Calculated properties

compound  space group  case  theory  remark  result
ordered In0.125Al0.875N  Cm  silver at an interstitial site, ordered alloy, elemental reference states for all atomic chemical potentials  rev-vdW-DF2 with HSE06 band edges  a lower state may be missing; not checked against measurements  defect formation energy with E_F halfway between the VBM and CBM 6.04 eV; lowest-formation-energy charge state at midgap 1 e
amorphous ternary oxide containing indium and gallium in a mole ratio of 1 to 1  -  O vacancy (charge +1; the missing O was bonded to 1 In and 2 Ga; nearest metals Ga at 1.7 Å, In at 1.9 Å, Ga at 2.6 Å, Ga at 3.3 Å and In at 3.4 Å)  HSE06  not checked against measurements; a learned potential made the glass  relative energy referenced to the average of the two adjacent charge states (if positive, not stable at any Fermi level) 1.68 eV
polar orthorhombic (Pca21) HfO2 with Sr on 6.25% of the cation sites and compensating vacancies on 3.12% of the O sites  -  stress-free, one quasi-random Hf30Sr2O62 cell  HSE06  not checked against measurements  ε_∞ (mean) 4.31
amorphous multicomponent oxide with In, Ga and Zn cations in a mole ratio of 3:1:2  -  O atom (bonded to 1 In, 1 Ga and 1 Zn; to 1 In, 1 Ga and 2 Zn without the defect; 1.80 Å from the defect) at interstitial H (charge +1; as a hydroxyl; nearest metals In at 2.6 Å, In at 2.7 Å, In at 2.7 Å, Zn at 2.9 Å and Ga at 3.0 Å)  r²SCAN  not checked against measurements; a learned potential made the glass; the structure isn't a minimum in HSE06; without the cell's charged background, about 0.2 eV higher per unit of positive charge; with the core hole its sign may differ  initial-state O 1s core-level shift (CLS) from the mean O binding energy in the defect-free film 0.54 eV; O 1s binding energy shift in the initial-state approximation, relative to the same atom without the defect -0.11 eV
Sb-substituted 4H-SiC (P63mc, 6.25% of C atoms replaced, dopant density 3.0×10²¹ cm⁻³)  -  uncharged dopants in a regular array, each on a hexagonal site next to 4 silicon atoms, r2SCAN lattice as before doping, 3m symmetry at the dopant, SOC ignored  TASK on r²SCAN geometries  not checked against measurements; another form is close in energy, and other methods may prefer it; the valence band edge is ill-defined  calculated mean energy of the third-lowest majority-spin impurity band in the gap (above the valence band edge) 1.81 eV; calculated bottom of the third-lowest majority-spin impurity band in the gap (above the valence band edge) 1.59 eV; calculated top of the third-lowest majority-spin impurity band in the gap (above the valence band edge) 2.20 eV; filling of the third-lowest majority-spin impurity band in the gap 82 %; share on Sb of the third-lowest majority-spin impurity band in the gap 24 %; share on Sb's neighbors of the third-lowest majority-spin impurity band in the gap 26 %
indium phosphide  -  vacant indium site, net magnetization 1 μB (q = 0), 2 μB (q = -1), metastable geometry for q = 0  HISS  the same atoms are lower as another defect; may be a broken-symmetry spin state; the spin is unsure; other motions may carry the capture; the carrier changes its orbital on the way; such barriers missed their lab check, and real ones can be far lower  nonradiative electron capture barrier in the Marcus approximation, charge state 0 before capture 0.21 eV
clean (0001) surface of cobalt  -  C atom (in C2H5S; bonded to 2 H, C and S) of the adsorbed product of the step EtSH → SEt* + H* (EtSH dissociates at a bond to H), adsorbed at an areal density of 1.19/nm²  r²SCAN+rVV10  the product may have lower forms  internuclear distance of the carbon-hydrogen bond 1.09 Å; C–C bond length 1.51 Å; internuclear distance of the carbon-sulfur bond 1.85 Å; height z (z = 0 at the top heavy atom of the adsorbate-free surface) 3.4 Å
α-cristobalite SiO2(101) with 4.9 single silanols per nm²  -  band of the Si-O stretch of OH bonded to Hf and Si (mixed with the motion of the slab's own bonds; one mode per cell) at the reacting site before the step Hf-O-H* + SiCl4 → Hf-O-SiCl3* + HCl (earlier: HfCl4 binds at O-H and loses Cl as HCl, then H2O replaces the grafted group's Cl with OH, releasing HCl (three times)), 1.6 nm² cell  rev-vdW-DF2  -  bond length averaged over the stretching bonds 1.682 Å
gaseous Ru(O2CH)3  -  name: tris(formato)ruthenium  ωB97M-V//ωB97X-D3(BJ)  not checked against measurements  adiabatic ionisation energy 9.12 eV; vertical first electron affinity 2.02 eV; electron affinity (adiabatic) 2.42 eV; E(neutral) − E(anion) at the anion's equilibrium geometry 2.70 eV
amorphous multicomponent oxide with In, Ga and Zn cations in a mole ratio of 2:1:1  -  In atom (bonded to 6 O; 3.60 Å from the defect) at interstitial H (charge -1; as H on metal; nearest metals Ga at 1.6 Å, Zn at 2.4 Å, In at 2.7 Å, In at 3.3 Å and In at 3.3 Å)  HSE06 on r²SCAN geometries  such values missed their lab check, which had only other elements; a learned potential made the glass; usually not the lowest form at this charge  quadrupole coupling constant C_Q of ¹¹⁵In -179 MHz
interstitial H near the interface of monoclinic HfO2(001) on amorphous SiO2  -  1.6 Å into the amorphous SiO2 from interface 1, bonded to 1 O at charge +1, bonded to 1 Si at charge -1  HSE06  one site in one model; the H stays a proton, with its electrons on the stack's own atoms; this method missed its lab check  one third of the trace of the 29Si hyperfine tensor A, atom with the most spin, charge state 0 -1037.2 MHz
gas-phase bond fission of RuO2F yielding RuO2 + F  -  -  CCSD(T)//ωB97X-D3(BJ)  not checked against measurements; some of this molecule's thresholds have a large triples correction  BDE(0 K) 4.13 eV
reduced-density amorphous InGaZnO4 (ρ = 4.75 g cm⁻³)  -  In atom (bonded to 5 O and 1 H; to 5 O without the defect; 2.03 Å from the defect) at interstitial H (charge -1; as H on metal; nearest metals Ga at 1.7 Å, In at 2.0 Å, In at 2.4 Å, In at 3.2 Å and Ga at 3.4 Å)  LAK on r²SCAN geometries  such values missed their lab check, which had only other elements; a learned potential made the glass; usually not the lowest form at this charge; the sign means little, as η is near 1  quadrupole coupling constant C_Q of ¹¹⁵In -145 MHz
gas-phase dissociative electron attachment e⁻ + BCl2(dmp) → BCl(dmp) + Cl⁻  -  dmp: 3-dimethylaminopropyl  ωB97M-V//ωB97X-D3(BJ)  not checked against measurements  0 K thermochemical limit for the reaction 1.60 eV
the gas-phase addition MoO2Br2 + SiH4 → MoH(O)(SiH3O)Br2  -  -  PW6B95-D3(BJ)//ωB97X-D3(BJ)  not checked against measurements  activation enthalpy ΔH‡ at 298 K for the singlet pathway from isolated reactants 77.1 kJ mol⁻¹
gas-phase reaction Si2Cl6 + HF → SiFCl3 + SiHCl3  -  -  transition-state theory on CCSD(T)//PBE0-D3(BJ)  not checked against measurements; the barrier from the reactants' complex may be much higher  log10(k′/s⁻¹), with k′ the pseudo-first-order rate constant at 100 Pa co-reactant and 200 °C -17.8; log10(k′/s⁻¹), with k′ the pseudo-first-order rate constant at 100 Pa co-reactant and 300 °C -14.1; log10(k′/s⁻¹), with k′ the pseudo-first-order rate constant at 100 Pa co-reactant and 400 °C -11.5
gas-phase protolysis Pt(MeCp)(CH3)3 + HI → Pt(MeCp)(CH3)2I + CH4  -  -  PBE0-D3(BJ)//ωB97X-D3(BJ)  the same calculation in ωB97M-V missed its lab check on activation energies  TS enthalpy at 298 K relative to separated reactants (singlet pathway, step 1 of 2) 64.5 kJ mol⁻¹
neutral N atom interacting with a neutral V atom in vacuum  -  lowest state identified, atoms colliding head-on, vs. initial relative kinetic energy  scalar-relativistic Hartree-Fock  not checked against measurements  r_min(E = 3 eV) 1.305 Å; r_min(E = 10 eV) 1.111 Å; r_min(E = 30 eV) 0.926 Å; r_min(E = 100 eV) 0.722 Å; r_min(E = 300 eV) 0.544 Å; r_min(E = 1000 eV) 0.3483 Å
EtCpH adsorbed on the Rh(211) surface  -  EtCpH: 1-ethylcyclopentadiene  RPBE//rev-vdW-DF2  the same calculation in rev-vdW-DF2 missed its lab check  adsorbate binding energy (negative = attractive) -1.29 eV; ΔE_form (ref. CH4(g) and H2(g)) 6.65 eV
the gas-phase dissociative electron attachment e⁻ + ZnEt2(NMe3) → ZnEt(NMe3) + C2H5⁻  -  -  PBE0-D3(BJ)//ωB97X-D3(BJ)  not checked against measurements  0 K thermochemical limit for the reaction 3.13 eV
amorphous multicomponent oxide with In, Ga and Zn cations in a mole ratio of 1:3:6  -  In atom (bonded to 4 O; to 5 O without the defect; 2.82 Å from the defect) at an O vacancy (charge 0; the missing O was bonded to 1 In, 1 Ga and 2 Zn; nearest metals Ga at 1.7 Å, Zn at 1.7 Å, Zn at 1.9 Å, In at 2.8 Å and Ga at 3.5 Å)  r²SCAN  not checked against measurements; a learned potential made the glass; with the core hole its sign may differ  initial-state In 1s core-level shift (CLS) from the mean In binding energy in the defect-free film 0.42 eV; In 1s binding energy shift in the initial-state approximation, relative to the same atom without the defect 0.13 eV
Si2Cl6 adsorbed on a freestanding graphene sheet  -  0.77 intact molecules per nm²  r²SCAN+rVV10  -  q_ads (Bader, net) 0.00 e; ΔWF on adsorption 0.03 eV
reaction Nb(CH3)3Cl2(g) + 37/4 SiH2Cl2(g) → NbSi2(s) + 17/4 SiCl4(g) + 3 SiH3CH3(g) + 3 H2(g) + 7/2 HCl(g)  -  -  RPBE//rev-vdW-DF2  this method missed its lab check, putting depositions too far uphill  ZPE-uncorrected reaction energy (electronic energies only) -0.59 eV; ΔG_rxn (200 °C, each gas at 1 bar) -1.81 eV; ΔG_rxn (300 °C, each gas at 1 bar) -2.03 eV; ΔG_rxn (400 °C, each gas at 1 bar) -2.26 eV
Al(Me-amd)(C2H5) adsorbed on Al/Ir-terminated IrAl(110)  -  Me-amd: N,N'-dimethylacetamidinate  optB88-vdW//rev-vdW-DF2  the same calculation in rev-vdW-DF2 missed its lab check  formation energy relative to Al(s), CH4(g), NH3(g) and H2(g) 2.26 eV